{"compound": "hexagonal barium oxide", "space_group": "P6_3/mmc", "system": "(10-10) surface plane, 7.8 Å slab", "method": "r²SCAN", "surface energy [J/m²]": 0.48}
{"compound": "HfTa2MoC4", "space_group": "C2/m", "system": "(010) surface, 7.9 Å film", "method": "r2SCAN+SOC", "remark": "doubtful: it includes the strain energy of another functional's geometry", "surface energy [J/m²]": 3.32}
{"compound": "Nb3Mo4", "space_group": "R3m", "system": "neutral Nb vacancy (site 2 of 3), 28-atom cell", "method": "HSE06", "density of states within about 0.4 eV of the Fermi level [states/eV per atom]": 0.570}
{"compound": "monoclinic HgGa2Se2Te2", "space_group": "C2", "method": "r²SCAN", "computed widest gap near the Fermi level [eV]": 1.052, "computed gap between filled and empty levels [eV]": 1.052}
{"compound": "BaGaSnH", "space_group": "P3m1", "system": "(11-20) surface, 11.3 Å film", "method": "r²SCAN", "surface energy [J/m²]": 0.70}
{"compound": "Sr2FeTaO6", "space_group": "P21/c", "system": "(010) surface, 8.4 Å film", "method": "HSE06", "remark": "not the ground state", "ionization potential [eV]": 6.36}
{"compound": "monoclinic rubidium indium diselenide", "space_group": "C2/m", "method": "HSE06", "mean electron mass [electron masses]": 0.16}
{"compound": "ZrPt6Zn5", "space_group": "Cmmm", "system": "(010) surface, 6.0 Å film", "method": "HISS", "computed band gap [eV]": 0.00}
{"compound": "tetragonal CuSiP2", "space_group": "I-42d", "method": "LDA", "energy of formation [eV per atom]": -0.15}
{"compound": "orthorhombic Ag2S3", "space_group": "Fdd2", "system": "(100) surface plane, 12.0 Å slab", "method": "r2SCAN+D4", "surface energy [J/m²]": 0.59}
{"compound": "tetragonal Cu2ZnAsS4", "space_group": "I-42m", "system": "chlorine-for-sulfur substitution, 1 out of 16", "method": "HSE06", "remark": "doubtful: the cells may differ in a second way, such as a distortion that only some of them made, so their differences needn't come from the stated change", "substitution energy [eV]": -1.57}
{"compound": "monoclinic LuCo3", "space_group": "C2/m", "system": "iridium-for-cobalt substitution (site 2 of 3), 1 out of 27", "method": "PBEsol", "substitution energy [eV]": -0.31}